crystal  space group  theory  mean interband ε2 from 800 to 2500 nm
ScRuGa5  P4/mmm  r2SCAN  31
InRu2Y2  Immm  r2SCAN  31
CuMgLaGe2  I-4m2  r2SCAN  21
La3Cu2Zn2As4  P-3m1  r2SCAN  7.2
Mn2C  P-31m  r2SCAN  31
Ba3Rh7P2  R-3m  r2SCAN  34
Au2Ag  I41/amd  r2SCAN  16
AuCoV6  Pm-3  r2SCAN  66
Ru3Zr3Ge2B  P-62m  r2SCAN  23
Ru3TaSc2  Cmmm  r2SCAN  15
AuPtPd4  P4/mmm  r2SCAN  49
PtRhTi  P63/mmc  r2SCAN  30
Bi4Ag4Ca3  Immm  r2SCAN+rVV10  10
Zr2BaS4  Cmcm  r2SCAN  8.2
Al5Rh6Sc  Cmmm  r2SCAN  24
Rh2FeNp  P4/mmm  r2SCAN  30
Rh3Sc2Si  P63/mmc  r2SCAN  41
IrNi2Sb6  P-31m  r2SCAN  22
VFe4Co  P4/mmm  r2SCAN  42
ZnRhZr  P-62m  r2SCAN  43
Pb3Zr5Ge  P63/mcm  r2SCAN  24
SnAuSc  P63mc  r2SCAN  16
Ti3Rh4Cu  R-3m  r2SCAN  34
Ir9YLa2  R-3m  r2SCAN  55